HfTiSi2 (space group P21/m), (010) surface, 5.6 Å film / DFT (PBEsol) (remark: doubtful: it includes the strain energy of another functional's geometry) / surface energy σ 2.08 J m-2
rhombohedral SnZnAsSb (space group R3m), (11-20) surface, t_film = 8.5 Å / rev-vdW-DF2 (remark: doubtful: it includes the strain energy of another functional's geometry) / surface energy σ 0.56 J m-2
cubic Ag3Ni (space group Pm-3m), (111) surface, t_film = 6.9 Å / DFT (PBEsol) (remark: doubtful: it includes the strain energy of another functional's geometry) / surface energy σ 1.17 J m-2
corundum V2O3 (space group R-3c), (0001) surface, t_film = 9.5 Å / optB88-vdW (remark: doubtful: it includes the strain energy of another functional's geometry) / surface energy σ 2.04 J m-2
rutile MnF2 (space group P42/mnm), (001) surface, 8.3 Å film / WC (remark: not the ground state; doubtful: it includes the strain energy of another functional's geometry) / surface energy σ 0.56 J m-2
hexagonal RbC8 (space group P6/mmm), (10-10) surface, t_film = 12.9 Å / DFT (PBE) / surface energy σ 2.37 J m-2
t-HfO2, (100) surface, t_film = 5.4 Å / MACE-MPA-0 (machine-learned potential) / surface energy σ 1.63 J m-2
cubic AlPt3 (space group Pm-3m), (111) surface, t_film = 6.7 Å / MEAM (force field) / surface energy σ 1.78 J m-2
monoclinic Mo5W2 (space group C2/m), (110) surface, t_film = 8.7 Å / SevenNet-l3i5 (machine-learned potential) / surface energy σ 3.22 J m-2
MnP-type PdSi (space group Pnma), (001) surface, 6.2 Å film / PET-MAD-S 1.6 (machine-learned potential) / surface energy σ 1.59 J m-2
NiAg2Cu2Al5 (space group Cm), (010) surface, 8.2 Å film / DFT (r2SCAN) (remark: doubtful: it includes the strain energy of another functional's geometry) / surface energy σ 1.37 J m-2
orthorhombic Cu2SrO3 (space group Pmmn), (100) surface, t_film = 5.9 Å / AM05 (remark: doubtful: it includes the strain energy of another functional's geometry) / surface energy σ 1.01 J m-2
hexagonal TlSe (space group P63/mmc), (10-10) surface, t_film = 9.0 Å / MACE-MPA-0 (machine-learned potential) / surface energy σ 0.06 J m-2
bcc Fe, (110) surface, t_film = 8.0 Å / CHGNet 0.3.0 (machine-learned potential) / surface energy σ 1.16 J m-2 [observed: Fe (Im-3m): mean surface energy 2.1 J/m² (generally measured just below the melting point)]
monoclinic NaO3Cl (space group P21/m), (001) surface, t_film = 6.2 Å / vdW-DF-C09 / surface energy σ 0.34 J m-2
GeSiO4 (space group I41md), (110) surface, 6.5 Å film / CHGNet 0.3.0 (machine-learned potential) / surface energy σ 0.68 J m-2